Calculated properties

With DFT-r2SCAN, we obtain for Y3CuSiS7 (P63) a formation energy of -1.8 eV/atom.
With DFT-r2SCAN, we obtain for PaSnGe (Cmcm) a formation energy of -0.4 eV/atom.